- an O vacancy with added N near the interface of amorphous Hf0.5Zr0.5O2 on amorphous SiO2, 1.2 Å into the amorphous Hf0.5Zr0.5O2 from interface 1: r²SCAN (remark: one site in one model; a metastable level in HSE06; the defect moves or rebonds away from this site; includes a wider rearrangement of the stack; its depth differs with its charge; the same calculation in HSE06 missed its lab check) trap energy E_T − E_V for the +3/+2 transition, with respect to the a-Hf₀.₅Zr₀.₅O₂ valence band 2.22 eV, trap energy E_T − E_V for the +2/+1 transition, with respect to the a-Hf₀.₅Zr₀.₅O₂ valence band 1.58 eV